First-principles data

1. Y2S2BrCl (Pmm2): r2SCAN+rVV10 mean Bader charge (Y) 2.08 e, mean Bader charge (S) -1.35 e, mean Bader charge (Br) -0.71 e, mean Bader charge (Cl) -0.75 e